amorphous InGaZnO4, In atom (bonded to 6 O; 3.13 Å from the defect) at an O vacancy holding two H (charge 0; as two H on metals; the missing O was bonded to 2 Ga and 1 Zn; nearest metals Ga at 1.7 Å, Ga at 1.9 Å, Zn at 2.0 Å, Zn at 3.8 Å and In at 3.9 Å) | HSE06 on r2SCAN geometries (remark: such values missed their lab check, which had only other elements; a learned potential made the glass) | quadrupole coupling C_Q of ¹¹⁵In: 127 MHz